DFT results

## orthorhombic yttrium platinum boride (Y2PtB10) (space group Pbam)
r²SCAN results
interband ε2 (3 eV): 9.8
interband ε2 (5 eV): 7.7

## tetragonal AgSbSe2 (silver antimony diselenide) (space group I4_1/amd)
r²SCAN results
interband ε2 (0.5 eV): 65
interband ε2 (0.75 eV): 56
interband ε2 (1 eV): 46
interband ε2 (1.25 eV): 29
interband ε2 (1.5 eV): 17
interband ε2 (2 eV): 21

## monoclinic Ca-La-Ir compound Ca3LaIr (space group C2/m)
r²SCAN results
interband ε2 (0.5 eV): 51
interband ε2 (0.75 eV): 39
interband ε2 (1 eV): 31
interband ε2 (1.25 eV): 22
interband ε2 (1.5 eV): 17
interband ε2 (2 eV): 7.9

## orthorhombic Y-Ni-Sn compound Y4NiSn8 (space group Pmm2)
r²SCAN results
interband ε2 (3 eV): 16
interband ε2 (5 eV): 8.3

## monoclinic Ge2Li4N6Yb3 (space group C2/m)
r²SCAN results
interband ε2 (3 eV): 1.5
interband ε2 (5 eV): 5.9

## tetragonal barium copper gold antimonide (Ba2Cu3AuSb4) (space group P-4m2)
r²SCAN results
interband ε2 (0.5 eV): 47
interband ε2 (0.75 eV): 26
interband ε2 (1 eV): 12
interband ε2 (1.25 eV): 6.4
interband ε2 (1.5 eV): 5.3
interband ε2 (2 eV): 11

## orthorhombic Sc-Mn-Ni compound ScMnNi (space group Imma)
r²SCAN results
interband ε2 (3 eV): 14
interband ε2 (5 eV): 6.9

## cubic iron cobalt nitride (Fe7CoN2) (space group Fm-3m)
r²SCAN results
interband ε2 (0.5 eV): 50
interband ε2 (0.75 eV): 49
interband ε2 (1 eV): 34
interband ε2 (1.25 eV): 24
interband ε2 (1.5 eV): 15
interband ε2 (2 eV): 16

## ZrTaS4 (space group C2/m)
r²SCAN+rVV10 results
interband ε2 (3 eV): 5.6
interband ε2 (5 eV): 5.4

## cubic Zr-Co-Ru-Sn compound ZrCoRuSn (space group F-43m)
r²SCAN results
interband ε2 (0.5 eV): 31
interband ε2 (0.75 eV): 20
interband ε2 (1 eV): 12
interband ε2 (1.25 eV): 14
interband ε2 (1.5 eV): 14
interband ε2 (2 eV): 11

## tetragonal Ti-Ir-Pd compound Ti2IrPd (space group P4/mmm)
r²SCAN results
interband ε2 (0.5 eV): 58
interband ε2 (0.75 eV): 57
interband ε2 (1 eV): 46
interband ε2 (1.25 eV): 34
interband ε2 (1.5 eV): 24
interband ε2 (2 eV): 20

## tetragonal scandium nickel ruthenium phosphide (ScNiRuP2) (space group I-4m2)
r²SCAN results
interband ε2 (3 eV): 12
interband ε2 (5 eV): 8.2

## Bi3ScO7 (space group C2221)
r²SCAN results
interband ε2 (3 eV): 1.7
interband ε2 (5 eV): 4.9

## monoclinic Ti-Nb-In compound Ti4Nb5In2 (space group C2/m)
r²SCAN results
interband ε2 (0.5 eV): 106
interband ε2 (0.75 eV): 66
interband ε2 (1 eV): 51
interband ε2 (1.25 eV): 41
interband ε2 (1.5 eV): 32
interband ε2 (2 eV): 24

## hexagonal Sr-Zn-Ga compound SrZn2Ga3 (space group P6/mmm)
r²SCAN results
interband ε2 (0.5 eV): 83
interband ε2 (0.75 eV): 46
interband ε2 (1 eV): 35
interband ε2 (1.25 eV): 27
interband ε2 (1.5 eV): 25
interband ε2 (2 eV): 20

## orthorhombic tantalum nickel telluride (Ta2NiTe5) (space group Cmcm)
r²SCAN+rVV10 results
interband ε2 (0.5 eV): 11
interband ε2 (0.75 eV): 10
interband ε2 (1 eV): 15
interband ε2 (1.25 eV): 16
interband ε2 (1.5 eV): 14
interband ε2 (2 eV): 12